Sr₂CrRuO₆ (C2/m) / r2SCAN+U shifted to the HSE06 gap / n∞: 2.58 / clamped-ion dielectric permittivity ε(∞): 6.68 / optical constant n at 589 nm: 3.08 / birefringence in the long-wavelength limit: 0.011 / optical anisotropy Δn (589 nm): 0.023 / photon energy at which the direct absorption coefficient reaches 1 μm⁻¹: 2.30 eV
Bi₃GaS₆ (Cmc2₁) / r2SCAN+rVV10 shifted to the HSE06 gap / n∞: 3.25 / clamped-ion dielectric permittivity ε(∞): 10.5 / optical constant n at 589 nm: 3.85 / birefringence in the long-wavelength limit: 0.071 / optical anisotropy Δn (589 nm): 0.086 / photon energy at which the direct absorption coefficient reaches 1 μm⁻¹: 2.37 eV